DFT-HSE06 gives a Ge_Al center (4-fold site) in dicalcium aluminate (space group Fmmm) (site fraction 1/8) an a of 7.380 Å, a lattice constant b of 7.547 Å, a cell parameter along the c axis of 14.85 Å, a doped-site bond distance d_avg, averaged over the 4 nearest neighbours of 1.885 Å and a ΔV/V (per-atom volumes) of 0.916 %. DFT-HSE06 gives the (11-20) surface of MgSc2N (space group P63/mmc) (6.4 Å film) a theoretical bandgap of 0.0 eV. DFT-r2SCAN gives the Pd5AgZn4(110) surface (space group P4/mmm) (8.2 Å thick film) a surface energy per unit area of 1.4 J/m2. PET-MAD-S 1.6 (machine-learned potential) gives Nb5Mo4 (space group P-3m1) (remark: without LO-TO splitting) a highest phonon wavenumber at q = 0 (without LO–TO splitting) of 202 cm^-1. Experimentally, bulk CuAlTe2 (I-42d) has a band gap of 2.06 eV (approximate). r2SCAN+D3(BJ) gives a sheet of copper aluminum telluride (space group Pm) (thickness 1 layer) a theoretical bandgap of 1.5 eV. r2SCAN+D3(BJ) gives a sheet of TiCl2 (space group C2/m) (2 layers) an E_vac − E_VBM of 4.8 eV. DFT (LDA) gives a B_Si center in Cu2HgSiS2Se2 (space group C2) (site fraction 1/4) (remark: doubtful: it includes the strain energy of another functional's geometry) a substitution energy of 1.1 eV. DFT-r2SCAN gives the Ti2Pt2InBi(110) surface (space group I-42d) (4.4 Å thick film) an avg. NN distance rNN of 2.549 Å, a slab thickness d between the centres of the outermost atoms of 3.118 Å and a shortest interatomic distance of 2.436 Å. DFT-PBEsol gives Co4Pt5Cu (space group P4/mmm) a volume of 13 Å³/atom. r2SCAN+SOC predicts that the YPt2Si(100) surface (space group Pnma) (10.9 Å thick film) has a work function φ of 4.9 eV. DFT (LDA) predicts that the Mg2PtSn(0001) surface (space group P63/mmc) (12.6 Å thick film) (remark: doubtful) has a N(E) within ~0.2 eV of EF of 0.315 states/eV per atom. DFT-HSE06 predicts that Al2SiO5 (space group Cmcm) has an effective mass of electrons of 0.40 m_e. PET-OMAD-S (machine-learned potential) predicts that Al5As2Sb3 (space group R3m) has a modulus of rigidity (Hill average) of 28.71 GPa, a VRH Young's modulus of 73.32 GPa, a stiffness matrix element C11 of 96.39 GPa, a stiffness matrix element C12 of 34.60 GPa, a stiffness matrix element C13 of 31.04 GPa and a stiffness matrix element C33 of 107.3 GPa. DFT-PBEsol predicts that the Fe3Sn(111) surface (space group Pm-3m) (4.3 Å thick film) has a net magnetization of 1.8 Bohr magnetons per atom. HISS predicts that the Mg3YCu3(0001) surface (space group P63/m) (8.7 Å thick film) has a theoretical bandgap of 0.0 eV. optPBE-vdW predicts that a neutral Pd_Cu center (site 1 of 4) in Sc3PdCu8 (space group P3m1) (cell size N_atoms = 36) has a N(E) within ~0.4 eV of EF of 0.628 states/eV per atom.